Computed values

Calculations on nitrogen substituting for oxygen together with added hydrogen near the amorphous HfO₂/amorphous In₃GaZn₂O₈ interface (2.6 Å into the a-In₃GaZn₂O₈ from interface 1) with TASK (remark: one site in one model; the glass itself may hold the carrier; the passivant doesn't stay bonded at the defect; a nearby site is lower; a lower state of another sort isn't counted; includes a wider rearrangement of the stack; the same calculation in HSE06 missed its lab check) yield a thermodynamic charge-state transition energy (+6/+5) measured from the valence band top of amorphous In₃GaZn₂O₈ of 0.17 eV and a thermodynamic charge-state transition energy (+5/0) measured from the valence band top of amorphous In₃GaZn₂O₈ of 0.52 eV.
Calculations on O interstitial near the amorphous Al₂O₃/amorphous In₃GaZn₂O₈ interface (6.2 Å into the amorphous In₃GaZn₂O₈ layer from interface #2, charge-+2 geometry bonded to 1 In + 2 O, charge--2 geometry bonded to 2 In + 1 Zn) with r²SCAN (remark: one site in one model; one charge is only metastable; the glass itself may hold the carrier; not converged with the cell's size; the same calculation in HSE06 missed its lab check) yield a thermodynamic charge-state transition energy (+2/+1) measured from the valence band top of amorphous In₃GaZn₂O₈ of -0.04 eV.